{"compound": "near-interface N-Ga3 dangling bond for HfO₂ on GaN(0001)", "system": "1.2 Å into the GaN from interface 2, the N face, (000-1), of GaN against HfO2, total charge +1, reaction: among the atoms of N-H + H on an anion, a step that breaks N-H and O-H and forms N-H and O-H", "method": "r²SCAN + transition-state theory with a kT/h prefactor", "remark": "one path at one site in one model; a more direct path may be much lower; not checked against measurements", "log10 of the forward rate constant (s⁻¹) from the ZPE-corrected barrier at 125 °C": -2.5, "log10 of the forward rate constant (s⁻¹) from the ZPE-corrected barrier at 400 °C": 4.0, "log10 kr (s⁻¹, ZPE-corrected, T = 125 °C)": -2.5, "log10 kr (s⁻¹, ZPE-corrected, T = 400 °C)": 4.0}